According to GFN1-xTB (tight binding), rhombohedral ordered AlP₀.₅As₀.₅ in R3m has an elastic modulus C44 of 29.46 GPa, a Poisson's ratio (Voigt–Reuss–Hill average) of 0.290, a Vickers hardness predicted by an empirical model of 5.070 GPa, a longitudinal sound velocity v_l (polycrystalline) of 6.057 km/s, an aggregate shear-wave velocity V_S of 3.294 km/s and a Debye temperature Θ_D from the average sound velocity of 393.8 K.
At the PBE level, trigonal Nb₃Co₂NiSi₃ in P3m1 shows a cell volume per atom of 15.2 A^3/atom.
At the revPBE level, Pt2CoNi in I-4m2 (on the lattice of Fe2CoNi) shows a calculated band gap of 0.00 eV.
According to r²SCAN, an ultrathin sheet of NbWReS₆ (biaxial strain ε_∥ = +3.6%) (remark: doubtful) has a m_e* of 1.09 m0.
According to PBE, trigonal ordered Cd₀.₅Zn₀.₅S in P3m1 (+1% uniaxial deformation along [112̄0]) has a cell volume per atom of 23.1 A^3/atom.
At the PBE level, trigonal CdHg₂SeTe₂ in P3m1 shows a lattice parameter along the a axis of 4.602 Å, a c lattice constant of 11.26 Å, a theoretical density of 6.815 g/cc, an average distance from each atom to its closest neighbor of 2.791 Å, a shortest bond length from Hg to its first coordination sphere of 2.719 Å and a distance from mercury to the furthest atom in its first coordination sphere of 2.860 Å.
At the PBEsol level, 2H-CuAlO₂ in P6₃/mmc shows a Voigt–Reuss–Hill shear modulus of 82.24 GPa, a Young's modulus E in the Hill approximation of 214.4 GPa, an elastic modulus C11 of 301.1 GPa, an elastic modulus C12 of 76.93 GPa and an elastic modulus C13 of 94.33 GPa.
According to PBE, hcp Ag in P6₃/mmc (remark: without LO-TO splitting) has a highest-frequency Γ mode without LO–TO splitting of 159 cm-1.
According to HSE06@PBE, rutile-type MgF₂ ((001) biaxial strain, ε = -2%) has a calculated lowest direct band-gap energy E_dir of 9.231 eV. Experiment gives unstrained MgF2 (P42/mnm) a band gap of 12.0 eV.
At the MACE-MPA-0 (machine-learned potential) level, tetragonal WMn₃Zn₄ in P4/mmm shows a cell volume per atom of 14.0 A^3/atom.
At the PET-OMat-S (machine-learned potential) level, monoclinic Ag₂Cu₃NiSn₂ in Pm ((100) biaxial strain, ε = +1.5%) shows an energy difference ΔE with respect to the unstrained lattice of 1.832 meV/atom and a half-trace of the in-plane stress tensor (compression negative) of 1.224 GPa.
According to r²SCANh, tetragonal TiO₂ in P4₂/nmc (in the unit cell of HfO₂) has a calculated band gap of 3.00 eV. Experiment gives unstrained TiO2 (tetragonal) a band gap of 3.05 eV.